Lu2Se2S (Fddd), (1 0 0) surface plane by r2SCAN+rVV10 -> depth of the valence band maximum below the vacuum level in semilocal DFT 5.60 eV, χ (semilocal DFT) 4.05 eV
BaCrF5 (P2_12_12_1), (1 1 0) surface plane by r2SCAN+rVV10 -> depth of the valence band maximum below the vacuum level in semilocal DFT 6.76 eV, χ (semilocal DFT) 3.22 eV